{"compound": "CsHgSbSe3", "space_group": "Cmcm", "method": "r2SCAN meta-GGA", "density [g/cm³]": 5.97, "energy above competing phases [meV/atom]": 44, "cohesive energy [eV/atom]": 2.49}
{"compound": "CaMgAu2", "space_group": "Fm-3m", "method": "r2SCAN meta-GGA", "density [g/cm³]": 9.19, "energy above competing phases [meV/atom]": 48, "cohesive energy [eV/atom]": 3.34, "states at Fermi level [per eV per atom]": 0.41}
{"compound": "Hf2Co3NiSi4", "space_group": "P-4m2", "system": "without spin polarization", "method": "r2SCAN meta-GGA", "density [g/cm³]": 8.91, "cohesive energy [eV/atom]": 5.72, "states at Fermi level [per eV per atom]": 0.60}
{"compound": "GeH4", "space_group": "Immm", "method": "r2SCAN+D4", "density [g/cm³]": 2.51}
{"compound": "TaC", "space_group": "P63/mmc", "method": "r2SCAN meta-GGA", "density [g/cm³]": 14.45, "energy above competing phases [meV/atom]": 114, "cohesive energy [eV/atom]": 8.36, "states at Fermi level [per eV per atom]": 0.30, "observed": "TaC (Fm-3m): cohesive energy 391 kcal/mol; TaC (rock-salt (B1), Fm-3m): density 14.53 g/cm³ (X-ray diffraction)"}
{"compound": "LiBiFe2O6", "space_group": "Fdd2", "method": "r2SCAN+U", "density [g/cm³]": 6.11}
{"compound": "Rb2NaAuF6", "space_group": "Fm-3m", "method": "r2SCAN meta-GGA", "density [g/cm³]": 5.13, "cohesive energy [eV/atom]": 3.43}
{"compound": "WMn2B2", "space_group": "P42/mnm", "method": "r2SCAN meta-GGA", "density [g/cm³]": 10.56, "energy above competing phases [meV/atom]": 42, "cohesive energy [eV/atom]": 5.72, "states at Fermi level [per eV per atom]": 0.30}
{"compound": "Be2VN3", "space_group": "Cmc21", "method": "r2SCAN meta-GGA", "density [g/cm³]": 3.55, "energy above competing phases [meV/atom]": 44, "cohesive energy [eV/atom]": 5.53}
{"compound": "inverse spinel Co2SnO4", "space_group": "Imma", "method": "r2SCAN meta-GGA", "density [g/cm³]": 6.19, "energy above competing phases [meV/atom]": 61, "cohesive energy [eV/atom]": 4.86, "observed": "Co2SnO4 (Fd-3m): density 6.3 g/cm³"}
{"compound": "FeTiO3", "space_group": "Cc", "method": "r2SCAN+U", "density [g/cm³]": 4.78, "observed": "FeTiO3 (ilmenite, R-3): density 4.72 g/cm³ (from specific gravity)"}
{"compound": "Cs2TlSrBr5", "space_group": "P21/m", "method": "r2SCAN meta-GGA", "density [g/cm³]": 4.39, "energy above competing phases [meV/atom]": 44, "cohesive energy [eV/atom]": 3.22}